First-principles data

1. Ir<sub>5</sub>Pt (P4/mmm), (101) face, 10.6-Å-thick slab: MS-PBEl near-Fermi-level density of states (DOS, window half-width ≈ 0.2 eV) 1.079 states/eV per atom
2. In<sub>3</sub>GaAs<sub>2</sub>Sb<sub>2</sub> (C2/m): DFT (r2SCAN) near-Fermi-level density of states (DOS, window half-width ≈ 0.2 eV) 0.425 states/eV per atom
3. Y3Se2 (R-3c), (10-10) surface, 7.9 Å film: hybrid DFT (HSE06) near-Fermi-level density of states (DOS, window half-width ≈ 0.2 eV) 0.533 states/eV per atom
4. Sc4AsTe3 (I4/mmm): r²SCAN+SOC near-Fermi-level density of states (DOS, window half-width ≈ 0.2 eV) 0.508 states/eV per atom
5. ZrPdIn<sub>2</sub> (Cmcm), (010) face, 10.4-Å-thick slab: hybrid DFT (HSE06) near-Fermi-level density of states (DOS, window half-width ≈ 0.2 eV) 0.457 states/eV per atom
6. BaPdGa, (110) surface slab, with a thickness of about 10 Å, orientation given in the ordered crystal's own axes: hybrid DFT (HSE06) near-Fermi-level density of states (DOS, window half-width ≈ 0.2 eV) 0.526 states/eV per atom
7. ZnGaSnSb3 (Imm2): DFT (LDA) near-Fermi-level density of states (DOS, window half-width ≈ 0.2 eV) 0.049 states/eV per atom
8. La3Pd, (100) film, about 7 Å thick, with Y for the outermost La: hybrid DFT (HSE06) near-Fermi-level density of states (DOS, window half-width ≈ 0.2 eV) 0.908 states/eV per atom
9. Ti<sub>3</sub>Cu<sub>2</sub>Ga (P4/mmm), (110) face, 7.9-Å-thick slab: DFT (PBEsol) near-Fermi-level density of states (DOS, window half-width ≈ 0.2 eV) 1.288 states/eV per atom
10. L12 Pt<sub>3</sub>Ag, (311) face, 5.9-Å-thick slab: DFT (r2SCAN) near-Fermi-level density of states (DOS, window half-width ≈ 0.2 eV) 1.058 states/eV per atom
11. Ca<sub>2</sub>BiAs (P4/mmm), (110) face, 7.5-Å-thick slab: DFT (r2SCAN) near-Fermi-level density of states (DOS, window half-width ≈ 0.2 eV) 0.609 states/eV per atom
12. Zr<sub>2</sub>RhAu<sub>6</sub> (C2/m): vdW-DF2 near-Fermi-level density of states (DOS, window half-width ≈ 0.2 eV) 0.432 states/eV per atom
13. Sr<sub>2</sub>Pt<sub>2</sub>Al<sub>3</sub> (C2/m): hybrid DFT (HSE06) near-Fermi-level density of states (DOS, window half-width ≈ 0.2 eV) 0.330 states/eV per atom
14. Hf<sub>3</sub>Zr<sub>2</sub>C<sub>5</sub> (I4/mmm), (110) face, 6.9-Å-thick slab: HISS near-Fermi-level density of states (DOS, window half-width ≈ 0.2 eV) 0.068 states/eV per atom
15. Hf<sub>4</sub>ZrC<sub>5</sub> (I4/mmm), (110) face, 4.6-Å-thick slab: hybrid DFT (HSE06) near-Fermi-level density of states (DOS, window half-width ≈ 0.2 eV) 0.050 states/eV per atom
16. Pt7SnSb2 (I4/mmm), (100) surface, 7.9 Å film: hybrid DFT (HSE06) near-Fermi-level density of states (DOS, window half-width ≈ 0.2 eV) 0.328 states/eV per atom
17. L12 CrPt<sub>3</sub> (Pm-3m), (111) face, 4.5-Å-thick slab: r²SCAN+SOC near-Fermi-level density of states (DOS, window half-width ≈ 0.2 eV) 1.369 states/eV per atom, highest spin magnetic moment among all atomic sites 3.360 μB, largest orbital moment magnitude on any atom 0.103 μB
18. TaCu (P4/nmm), (110) surface, 7.9 Å film: vdW-DF3-opt1 near-Fermi-level density of states (DOS, window half-width ≈ 0.2 eV) 0.852 states/eV per atom
19. GeO<sub>2</sub>, (001) surface slab, ~10 Å thick, outermost O replaced by Se: DFT (r2SCAN) near-Fermi-level density of states (DOS, window half-width ≈ 0.2 eV) 0.071 states/eV per atom
20. MnFeB<sub>2</sub> (Amm2), (010) face, 5.8-Å-thick slab: r²SCAN+rVV10 near-Fermi-level density of states (DOS, window half-width ≈ 0.2 eV) 0.387 states/eV per atom, spin polarization near the Fermi level -8.25 %, highest spin magnetic moment among all atomic sites 3.339 μB
21. Zr4Sn2CN (P-3m1), (11-20) surface, 5.0 Å film: DFT (r2SCAN) near-Fermi-level density of states (DOS, window half-width ≈ 0.2 eV) 0.618 states/eV per atom
22. Nb<sub>6</sub>Mo<sub>5</sub>Rh (Immm), (001) face, 13.5-Å-thick slab: DFT (PBEsol) near-Fermi-level density of states (DOS, window half-width ≈ 0.2 eV) 0.811 states/eV per atom
23. HfTa<sub>2</sub>C<sub>2</sub> (Immm), (010) face, 8.6-Å-thick slab: hybrid DFT (HSE06) near-Fermi-level density of states (DOS, window half-width ≈ 0.2 eV) 0.296 states/eV per atom
24. V<sub>3</sub>Cr<sub>4</sub> (R3m), (11-20) face, 8.1-Å-thick slab: HISS near-Fermi-level density of states (DOS, window half-width ≈ 0.2 eV) 0.650 states/eV per atom